| Formula | Symmetry | System | Functional | Result | experiment |
|---|---|---|---|---|---|
| PbThTeO6 | P212121 | - | DFT (PBEsol) | D_calc 8.23 g/cc; energy relative to the most stable decomposition products 43 meV/atom | - |
| CoTaO4 | I41md | nonmagnetic calculation | r²SCAN+U | D_calc 8.18 g/cc | - |
| KNi2CoO6 | C2/c | - | r²SCAN+U | D_calc 4.03 g/cc; energy relative to the most stable decomposition products -29 meV/atom | - |
| YAgTe2 | P-421m | - | r²SCAN+rVV10 | D_calc 6.39 g/cc; energy relative to the most stable decomposition products 2 meV/atom; cohesive energy (E_coh) 4.20 eV atom⁻¹ | density 6.45 g/cm³ (tetragonal, AgGdTe2 type, X-ray) |
| Sr4La5C18 | P4/mmm | - | DFT (r2SCAN) | D_calc 4.38 g/cc; cohesive energy (E_coh) 6.28 eV atom⁻¹; N(EF) 0.25 per eV per atom | - |
| Cr4Ti5GeO18 | P1 | - | r²SCAN+U | D_calc 4.70 g/cc; energy relative to the most stable decomposition products 28 meV/atom | - |
| Co3Ir | P63/mmc | - | OFR2 | D_calc 13.48 g/cc; N(EF) 1.16 per eV per atom | - |
| CsFe4Te4 | Pmmm | - | DFT (r2SCAN) | D_calc 5.02 g/cc; energy relative to the most stable decomposition products 25 meV/atom; cohesive energy (E_coh) 3.52 eV atom⁻¹ | - |
| Ba10AgAuV6O24 | P-3 | - | r²SCAN+U | D_calc 5.14 g/cc; energy relative to the most stable decomposition products 33 meV/atom | - |
| HgCd2SeS2 | Cmc21 | - | r²SCAN+rVV10 | D_calc 5.98 g/cc; energy relative to the most stable decomposition products 29 meV/atom; cohesive energy (E_coh) 2.62 eV atom⁻¹ | - |
| Al7B12 | Immm | no spin | DFT (r2SCAN) | D_calc 3.18 g/cc; cohesive energy (E_coh) 5.23 eV atom⁻¹; N(EF) 0.127 per eV per atom | - |
| aluminium orthoborate | Cmcm | - | DFT (r2SCAN) | D_calc 3.43 g/cc; energy relative to the most stable decomposition products 50 meV/atom; cohesive energy (E_coh) 6.57 eV atom⁻¹ | - |